Simulation summary

Hf₃Te₂ (space group I4/mmm), substitutional Re impurity at the Hf site (10-fold site), 1 in every 15 substituted by MACE-MPA-0 (machine-learned potential) (remark: doubtful: it includes the strain energy of another functional's geometry) => energy of substitution 0.62 eV